First-principles data

* Mo (Im$\bar{3}$m, cubic), isolated 1.18 nm thick (111) slab, slab of 13 atomic layers, ordered F adlayer (5.8 atoms/nm²) on the top surface: r²SCAN height of F above the film's highest atom 1.29 Å, shortest distance from adsorbed F to Mo 2.08 Å